Computed values

Within r²SCAN+rVV10, the etch step HF(g) → F (on 3 Zn) + H (on 1 O), with the surface's O-Zn parted (HF splitting its H-F bond, starting over Zn and O) on fluorinated wurtzite ZnO(10-10), with 11.9 F per nm² (1.34 nm² cell) (remark: the surface is metastable, as it has a lower form) is found to have a ZPE(adsorbed reactant state) − ZPE(separated reactants) of 0.08 eV and a vibrational zero-point correction to the product energy with respect to the infinitely separated reactants of 0.11 eV.